Computed values

We ran r2SCAN+rVV10 on La$_{4}$SnTe$_{2}$S (Imma) and found that its avg. Bader vol. (La) is 24.5 Å³, its avg. Bader vol. (Sn) is 42.4 Å³, its avg. Bader vol. (Te) is 42.6 Å³ and its avg. Bader vol. (S) is 31.5 Å³.